Calculated properties

According to a collision-limit estimate on CCSD(T)//PBE0-D3(BJ) with Lindemann falloff, the gas-phase reaction Al(CH3)BrCl → AlBrCl + CH3 (remark: not checked against measurements) has a log10 of an upper bound on the rate constant in s⁻¹ (300 °C, in 100 Pa of N2) of -13.9.
According to r2SCAN + T-matrix and Boltzmann transport, Pb replacing Mg in MgO (N$_{defect}$ = 1E+20 cm-3, zero defect charge) (remark: this method missed its lab check) has a lattice thermal conductivity at 300 K (with only the defect's mass change) of 41.3 W/(m K) and a lattice thermal conductivity at 300 K (with only the defect's force-constant change) of 39.2 W/(m K).
At the optB88-vdW//rev-vdW-DF2 level, the reaction PhEt* → cyclo[C(CHCH3)CHCHCHCHCH]* + H* on Mo(321) (PhEt: ethylbenzene) (remark: not checked against measurements) shows a reaction energy (each species adsorbed separately) of -0.92 eV.
According to DFT-PBEsol, monoclinic (P21/c) Hf0.5Zr0.5O2 with Co on 6.25% of the cation sites and compensating vacancies on 3.12% of the O sites (stress-free, one quasi-random Hf15Zr15Co2O62 cell) (remark: not checked against measurements) has a shortest edge of the pseudocubic cell of 5.121 Å, a middle edge of the pseudocubic cell of 5.169 Å and a longest edge of the pseudocubic cell of 5.286 Å.
According to r2SCAN-D4//PBE0-D3(BJ), the gas-phase reaction [BCl2(SH)]2 → 2 BCl2(SH) (remark: not checked against measurements) has a dissociation enthalpy at 298 K of -3.2 kJ/mol.
According to ωB97M-V/SMD//B3LYP-D4, the first intermediate in the aqueous cleavage of the Si-N bond of SiF2-NH in the ring SiF2NH(SiH2NH)2 (a cluster model of silicon nitride) by F⁻ (3 further explicit waters, etchant at 1 mol/L, associative path; at this point: adduct) has a Si-N Wiberg bond order (bond to the leaving group) of 0.63, an intrinsic atomic orbital charge on the central Si of 1.87 e, an intrinsic atomic orbital charge on the leaving N of -1.12 e and a Si-O Wiberg bond order (new bond) of 0.73.
According to HSE06-D3(BJ)//r2SCAN+rVV10, the etch step (*O)3Si(CH3) + H2O(g) → (*O)2Si(CH3)(OH) + *OH (H2O breaking the Si-O back bond) on amorphous SiO2 with 4.1 Si-CH3 per nm² (at the Si that starts bonded to O at 1.61, O at 1.64, O at 1.66 and C at 1.84 Å, whose 1.66 Å bond breaks, 1.45 nm² cell) (remark: not checked against measurements; may include the release of crowding strain; one patch of a glass that a learned potential made; one site of one small amorphous model) has a reaction energy (from the separated reactants to the product) of -1.06 eV.
At the ωB97M-V//r2SCAN+rVV10 level, the reaction Zr* + F* + Hdmae(g) → Zr(dmae)* + HF(g) (dmae = 2-dimethylaminoethoxide) at a top Zr atom (originally bonded to 6 F) on β-ZrF4(100) (1.54 nm² cell) (remark: not checked against measurements) shows a reaction energy of the ligand's uptake of -1.16 eV.
At the r2SCAN ΔSCF on r2SCAN+rVV10 geometries level, an N atom (bonded to 2 C and Hf) of intact adsorbed Hf(NEtMe)4 on clean Si-Co-Si trilayer-terminated CoSi$_2$(111) (adsorbed at an areal density of 0.91/nm²) (remark: its lab check passed, but had no case like this; the hole is probably overscreened in this small cell) shows a core-level N 1s binding energy (from the Fermi level, calibrated to one measured line) of 398.07 eV.
According to PBE0-D3(BJ)/SMD//B3LYP-D4, the aqueous cleavage of the Ge-H bond of GeH(GeH3)2-H (a cluster model of germanium) by OH⁻ (no further explicit waters, etchant at 1 mol/L, direct path with no adduct) (remark: this method missed its lab check; with so few waters the separated reactants lie too high, so the etchant seems too reactive) has a Gibbs energy of the reactant complex relative to the separated reactants (25 °C) of 14.9 kJ/mol, a Gibbs energy of the intermediate relative to the separated reactants (with the bond broken and a new group on the center, 25 °C) of 67.4 kJ/mol, a Gibbs energy of the second transition state relative to the separated reactants (H transfer, 25 °C) of 66.4 kJ/mol and a Gibbs energy of the product complex relative to the separated reactants (25 °C) of 13.2 kJ/mol.
According to HSE06 ΔSCF, an O atom (bonded to 2 Si at 1.63 to 1.64 Å with an angle of 145°; 4.1 Å from the defect's centre; 0.1 Å into the Si from the interface) at a Si dangling bond (backed by three Si) (charge +1; 1.0 Å into the Si from the interface) in a stack of HfSiO$_4$ on (001) silicon (remark: atoms' shifts narrowly missed their lab check; one small model of the interface; includes this model's interface dipole) has a core-level O 1s binding-energy shift (relative to the mean line inside the amorphous HfSiO4 without the defect) of -0.03 eV.
According to DD-PBE0 on HSE06 geometries, a vacancy–vacancy defect pair ($\mathrm{Va_{O}}$–$\mathrm{Va_{O}}$) in zircon-type HfO$_4$Si (charge +1, spin 1/2, about C2v symmetry, nucleus: Si with 2 O at 1.66 Å, with the most spin) (remark: the isotropic part lacks core polarization) has an isotropic ²⁹Si hyperfine coupling a of 56.2 MHz and an axial ²⁹Si hyperfine coupling b (A∥ = a + 2b) of -39.1 MHz.